Computed values

Formula, Space group, Case, Functional, Remark, Result
dissociation of gaseous Cr(C₂H₄)(CO)₅ into Cr(CO)₅ and C₂H₄, -, -, ωB97M-V//ωB97X-D3(BJ), not checked against measurements, bond dissociation energy at 0 K 1.11 eV
hexagonal HfB₂ (hafnium diboride), P6/mmm, "potassium diffusing by the vacancy mechanism, on the Hf sublattice, in a pair with one Hf vacancy", DFT-r2SCAN, not checked against measurements; activation energies built on it missed their lab check, migration barrier (within the (001) plane) 5.40 eV; upper bound on the migration barrier (in all three dimensions) 8.74 eV; top of the highest hop in which the guest moves (above the lowest guest-vacancy pair) 1.99 eV
Si-terminated ZrSi₂(021) with subsurface interstitial N, -, "axes c < a < b, the most weakly bound atom of an adsorbed layer of 4.9 N atoms/nm² (3 per cell), with the others left on the surface, most stable site up to 2.58 Å deep", BEEF-vdW on rescaled rev-vdW-DF2 geometries, the same calculation in rev-vdW-DF2 missed its lab check on pure metals, energy relative to N on the surface 0.20 eV
cubic indium sesquioxide, -, "bismuth dopant on an indium site, charge +1, spin 1/2, on the In site with 6 O at a mean 2.19 Å, about C2 symmetry, nucleus: In with 6 O at 2.13 to 2.22 Å, 3.89 Å from the atom with the most spin, mean of 2 alike", DD-PBE0 on HSE06 geometries, the isotropic part lacks core polarization, isotropic ¹¹⁵In hyperfine coupling a 16.4 MHz; axial ¹¹⁵In hyperfine coupling b (A∥ = a + 2b) 1.25 MHz